Within HSE, the Ta_Hf–La_Hf pair in HfO₂ in Pca2₁ (remark: some electrons of La_Hf–Ta_Hf(-6) may be the host's own; La_Hf–Ta_Hf(-6) may not be converged) is found to have a M_tot (q = -6) of 0 Bohr magnetons.